Calculated properties

monoclinic Al₂Ga₃P₂Sb₃ [Cm, monoclinic] / PBEsol / effective mass of electrons: 0.09 mₑ
trigonal Cd₆S₅Se [P3m1, trigonal] / PBEsol+D3 / effective mass of electrons: 0.10 mₑ
triclinic Sn₂Zn₄SiGeN₈ [P1, triclinic], -2% (001) biaxial strain / PBE / effective mass of electrons: 0.16 mₑ
monoclinic LaAs₃O₈ [Cm, monoclinic] / LDA / effective mass of electrons: 1.36 mₑ